Pt(001) on TiSi(210) (FeB structure) by r²SCAN+rVV10 -> metal–substrate distance 1.44 Å